Calculations on ordered BaNCSI0.5Cl0.5 (Pm) with MACE-MPA-0+D3(BJ) (machine-learned potential) yield a V/N of 26 Å3/atom. Calculations on neutral H_{i} in VAlC2 (P6_3mc) (32-atom cell, μi = μi(pure element)) with DFT (LDA) (remark: doubtful: it includes the strain energy of another functional's geometry) yield a formation enthalpy of -0.1 eV. With PBE0@PBE, we obtain for a freestanding sheet of ordered GaSe0.25S0.75 (Cm) (3 layers thick) (remark: doubtful) an ionization potential of 6.6 eV. Calculations on a freestanding sheet of WSTe (Cm) (1L) with r2SCAN+D3(BJ)-ATM (remark: doubtful) yield an electron affinity of 3.7 eV.